First-principles data

HSE06 hybrid DFT gives a neutral Ca vacancy (site 1 of 2) in Ca3MgIn12 (space group P4/mmm) (32-atom cell) a density of states within about 0.4 eV of the Fermi level of 0.439 states/eV per atom. DFT-LDA gives Na₂CuF₄ (010) (space group No. 14) (13.8 Å thick film) (remark: doubtful: it includes the strain energy of another functional's geometry) a surface energy of 0.73 J/m2. GGA-PBEsol predicts that a neutral native Zn interstitial in MgHgZnS₃ (space group No. 156) (48-atom cell, chemical potentials of the pure elements) has a formation energy of 1.21 eV. MACE-MPA-0 (machine-learned potential) gives the (010) surface of Ni6GaAl5 (space group Cmmm) (6.1 Å film) a surface energy of 1.52 J/m2. DFT-LDA gives Si-site In (site 2 of 3) in BaSi₆ (space group No. 63) (1 out of 36) a density of states within about 0.4 eV of the Fermi level of 0.344 states/eV per atom. GGA-PBEsol gives BaIrIn₂ (11-20) (space group No. 160) (4.7 Å thick film) a theoretical band gap of 0.00 eV. HSE03 predicts that Mg-site Na in orthorhombic magnesium silicon nitride (space group No. 33) (1 out of 8) has a theoretical widest gap near the Fermi level of 3.875 eV, a theoretical gap between filled and empty levels of 0.828 eV, a net spin moment of the cell of 1 μB and a largest spin moment on one atom of 0.450 μB. As measured, undoped MgSiN2 (Pna21) has a band gap of 5.6 eV (X-ray emission and absorption). r2SCAN meta-GGA gives the (001) surface of Cs2PaF7 (space group C2/c) (7.0 Å film) an ionization energy of 8.11 eV. GGA-PBEsol predicts that NbMoRuC (11-20) (space group No. 187) (6.0 Å thick film) has a density of states within about 0.2 eV of the Fermi level of 0.807 states/eV per atom. r2SCAN meta-GGA gives the (100) surface of TbPd2Ge2 (space group I4/mmm) (8.4 Å film) a work function of 4.24 eV. PBEsol+DMFT predicts that In-site Hg in V₄InC₂Sb (space group No. 187) (1 out of 4) has a largest lasting moment of a d shell in the paramagnet of 0.262 μB and a largest instantaneous moment of a d shell of 1.827 μB. r2SCAN meta-GGA gives Ta₇Cr₆ (10-11) (space group No. 166) (12.6 Å thick film) a work function of 4.14 eV.